Q: What does r²SCAN, against HSE06's band edges give for Ge on Al's site in Sr2Al2O5 (Ima2)?
A: The position of the defect's donor level below E_CBM is 1.66 eV, the EA − EV is 2.91 eV and the distance of the deepest charge transition level from the closer band edge is 1.66 eV.